With PET-OMat-S (machine-learned potential), we obtain for KNa4I5 (space group Immm, orthorhombic) a shear modulus (Hill average) of 7.46 GPa, a Young's modulus (Hill average) of 18.91 GPa, a Poisson's ratio (Hill average) of 0.267, a longitudinal speed of sound in a polycrystal of 2.620 km/s, a transverse speed of sound in a polycrystal of 1.478 km/s and an elastic Debye temperature of 146.6 K.
With DFT-HSE06, we obtain for a neutral Cu antisite on the Rh site (Cu_Rh) (site 1 of 3) in Rh3Ni3Cu2Al8 (space group P4/mmm, tetragonal) (32 atoms per supercell) a density of states within about 0.4 eV of the Fermi level of 0.240 states/eV per atom.
Calculations on RhNiSi4 (space group R-3m) with PET-OMat-S (machine-learned potential) yield an elastic constant C44 of 34.22 GPa, a Poisson's ratio (Hill average) of 0.409, a longitudinal speed of sound in a polycrystal of 6.017 km/s, a transverse speed of sound in a polycrystal of 2.356 km/s and an elastic Debye temperature of 327.5 K.
With DFT-HSE06, we obtain for a neutral Mg interstitial (Mg_i) in MgZn3SeTe3 (space group Cm, monoclinic) (32 atoms per supercell) a calculated widest gap near the Fermi level of 1.093 eV and a calculated gap between filled and empty levels of 1.093 eV.
Calculations on the (1 0 0) surface plane of TiTa (space group Cmmm, orthorhombic) (9.3 Å thick layer) with SevenNet-0 (machine-learned potential) yield a surface energy of 2.01 J/m².
With TM, we obtain for the (11-20) surface plane of SrCaPtAl (space group R3m, rhombohedral) (10.8 Å thick layer) a work function of 3.05 eV.
With r2SCAN+rVV10, we obtain for the (1 0 0) surface plane of CoPt2Ni (space group I4/mmm, tetragonal) (7.5 Å thick layer) a density of states within about 0.2 eV of the Fermi level of 0.938 states/eV per atom, a spin polarisation near the Fermi level of -58.13 % and a largest spin moment on one atom of 2.300 μB.
Calculations on TiFeCoSn (space group F-43m, cubic) with r2SCAN+rVV10 (remark: doubtful) yield a calculated band gap of 0.00 eV.
Calculations on NbCuAl2 (space group P4/mmm, tetragonal) with WC yield a density of states within about 0.4 eV of the Fermi level of 0.290 states/eV per atom.
With DFT-PBEsol, we obtain for the (1 0 0) surface plane of DyCuOSe (space group P4/nmm, tetragonal) (3.8 Å thick layer) (remark: not the ground state) a net moment of 1.22 μB per atom.
Calculations on Sr replacing Y (Sr_Y) (next to 7 Pd) in Y4Pd3Cu (space group Pmm2, orthorhombic) (substituted fraction x = 1/16) with DFT-PBEsol yield a substitution energy of 0.93 eV.
Calculations on a neutral Rh-on-V antisite in Mg2VRh5B2 (space group P4/mbm) (40-atom cell) with PBEsol+DMFT yield a largest lasting moment of a d shell in the paramagnet of 0.455 μB and a largest instantaneous moment of a d shell of 1.883 μB.
With OFR2, we obtain for In8SiGe3O4 (space group C2, monoclinic) (remark: doubtful: it includes the strain energy of another functional's geometry) an energy of mixing from In2GeO and In2SiO in the I-42d structure of 0.273 meV/atom.
With DFT-r2SCAN, we obtain for Sn replacing Nb (Sn_Nb) in Nb3S4 (space group P6_3/m, hexagonal) (substituted fraction x = 1/12) a density of states within about 0.4 eV of the Fermi level of 0.367 states/eV per atom.
Calculations on In2FeCo9N3 (space group P-3m1, trigonal) with N12 yield a net moment of 0.82 μB per atom.
Calculations on the (11-20) surface of Mg2CdZnSe4 (space group P3m1) (10.4 Å film) with DFT-PBEsol yield a surface energy of 0.37 J/m².